Computed values

* Mg4Sr (I4/m, tetragonal): BLYP (remark: doubtful: it includes the strain energy of another functional's geometry) formation enthalpy -0.03 eV/atom
* η-manganese(II) nitride: HSE (remark: not the ground state; doubtful: it includes the strain energy of another functional's geometry) formation enthalpy -0.14 eV/atom; vs experiment: formation enthalpy = -191.63 kJ/mol (298 K)
* Al5Ni3Pt2 (P4/mmm, tetragonal): HSE (remark: doubtful: it includes the strain energy of another functional's geometry) formation enthalpy -0.87 eV/atom
* Ti4BiSb3 (R3): LDA (remark: doubtful: it includes the strain energy of another functional's geometry) formation enthalpy -0.46 eV/atom
* CdPb2SnTe4 (P2/m, monoclinic): LDA formation enthalpy -0.31 eV/atom
* Pt9CuZn2 (P4/mmm): HSE formation enthalpy -0.34 eV/atom
* Ti2ScLiO6 (Pmc2_1, orthorhombic): r²SCAN formation enthalpy -3.38 eV/atom
* SnTi3O (Cmcm, orthorhombic): LDA (remark: doubtful: it includes the strain energy of another functional's geometry) formation enthalpy -1.46 eV/atom
* Sn3Sr2O8 (C2/m, monoclinic): N12 formation enthalpy -2.13 eV/atom
* Pd2ZrMg (Fm-3m, cubic): GGA-PBEsol formation enthalpy -0.69 eV/atom
* CuNbTe2 (P2_1/m, monoclinic): r²SCAN formation enthalpy -0.40 eV/atom
* Cd2BaRb2Se4 (C2/m, monoclinic): HSE formation enthalpy -1.29 eV/atom
* PdHf2Si2 (C2/m, monoclinic): GGA-PBEsol formation enthalpy -0.93 eV/atom
* TiZrHfS6 (Cm, monoclinic), isolated sheet, 1-layer: PET-OMat-S+D3(BJ) (machine-learned potential) formation enthalpy -1.48 eV/atom
* Pt6ZnMg (Fm-3m, cubic): MS2 formation enthalpy -0.45 eV/atom
* Cr4Mo2NbZrC4 (I4mm, tetragonal): r²SCAN+rVV10 formation enthalpy -0.17 eV/atom